First-principles data

| Formula | Symmetry | Case | Method | Remark | Result | lab value |
|---|---|---|---|---|---|---|
| Nb₆PtAg intermetallic | Pm3̄, no. 200 | - | HSE12s+SOC | - | theoretical E_g 0.00 eV | - |
| 1T-TaS2 | P-3m1 | +3.6% uniaxial strain along [11-20], other dimensions held | HSE06+D3(BJ) | - | theoretical E_g 0.00 eV | - |
| HfRuIBr₅ | Cm, no. 8 | - | rVV10 | doubtful: the cell and its end members may not have kept one structure | E_mix (ref. HfRuI₆ and HfRuBr₆, both P3̄1m) 1.190 meV atom⁻¹ | - |
| Cs2LiAlCl6 | Fm-3m | - | r²SCAN+D4 | - | theoretical E_g 4.72 eV | - |
| Ni₂AgCuIn₂ intermetallic | P3m1, no. 156 | biaxially strained by -3% in the (112̄0) plane, cell otherwise fixed | SevenNet-l3i5 (machine-learned potential) | - | softest optical mode frequency at q = 0 (negative if unstable) 79.20 1/cm | - |
| TiNbGe₂As₂ | P4mm, no. 99 | - | PBEsol | - | E_form -0.60 eV/atom | - |
| TiNbVW | F-43m | +1.5% biaxial strain in the (001) plane | PET-OMAD-S (machine-learned potential) | - | cell volume per atom 15.7 Å³ per atom | - |
| β-BeO | - | - | HSEsol | - | theoretical lowest direct band-gap energy E_dir 8.979 eV | BeO (P63mc): band gap = 10.6 eV |
| MoFe₈ intermetallic | I4/mmm, no. 139 | lattice fixed to that of MoCr₈ | r2SCAN | doubtful | mean nearest-neighbor separation 2.453 Å; mean bond length between the Fe site and its 14 nearest neighbours 2.650 Å | - |
| Fr₂Ga₂As₂O | C2/m, no. 12 | - | BEEF-vdW | - | harmonic average of the effective mass of holes over crystal directions 1.659 m₀ | - |
| W₂Cr₃Fe intermetallic | Amm2, no. 38 | - | AM05 | - | DOS near E_F (about ±0.2 eV) 0.987 states/eV per atom; spin polarization near the Fermi level 34.94 %; highest spin moment of any atom 1.744 μ_B | - |
| CsRb3TlBr5 | P1 | - | MACE-MPA-0 (machine-learned potential) | - | cell volume per atom 43.6 Å³ per atom | - |
| Ge₂SiN₄ | Fd3̄m, no. 227 | biaxial ε_∥ = +3%, (111) plane | r2SCAN | - | theoretical lowest direct band-gap energy E_dir 1.783 eV | - |
| NbNi₂Al intermetallic | P6₃/mmc, no. 194 | - | SevenNet-0 (machine-learned potential) | - | Hill-averaged shear modulus G_H 36.31 GPa; polycrystalline Young's modulus (Hill) 102.2 GPa; elastic constant C11 239.1 GPa; elastic constant C12 152.8 GPa; elastic constant C13 147.9 GPa; elastic constant C33 275.8 GPa | - |
| iron cobalt sulfide FeCoS₂ | P4̄m2, no. 115 | - | rVV10 | - | softest optical mode frequency at q = 0 (negative if unstable) 223.0 1/cm | - |
| strontium telluride Sr₄Te₃ | R3̄m, no. 166 | 0.5 GPa | PET-OMat-S+D3(BJ) (machine-learned potential) | - | cell volume per atom 39.1 Å³ per atom | - |
| CaLa₂Zn intermetallic | P4mm, no. 99 | - | WC | - | DOS near E_F (about ±0.2 eV) 1.230 states/eV per atom; mean carrier speed at the Fermi energy 2.678 10⁵ m/s | - |
| MoRu2Si | P4/mmm | - | PBEsol | without LO-TO splitting | ω_max(Γ) 357 1/cm | - |
| VFeF6 | R-3 | - | MS-B86bl | - | total magnetic moment per atom 0.38 μB per atom | - |
| Mg2LaTaSe6 | R-3 | - | TPSSh | - | theoretical E_g 1.16 eV | - |
| strontium nickel germanide SrNi₂Ge₂ | I4/mmm, no. 139 | - | PET-OMat-S (machine-learned potential) | - | cell volume per atom 18.1 Å³ per atom | - |
| CsCl-type CoGa | - | - | LDA | - | DOS near E_F (about ±0.2 eV) 0.676 states/eV per atom; mean carrier speed at the Fermi energy 2.623 10⁵ m/s | - |
| Mo3S3Se2Te | Cm | -1.5% biaxial strain in the (001) plane | HSE06+D3(BJ) | - | theoretical E_g 1.18 eV | - |
| Zr2AgZn | P4/mmm | - | r²SCAN+SOC | - | cell volume per atom 19.1 Å³ per atom | - |